DFT-r2SCAN predicts that the (010) surface of Au8Ag3Al2 (Cmmm) (14.9 Å film) has an avg. NN distance r_NN of 2.622 Å, a slab thickness between the outermost nuclei of 14.44 Å and a minimum atomic pair distance r_min of 2.499 Å.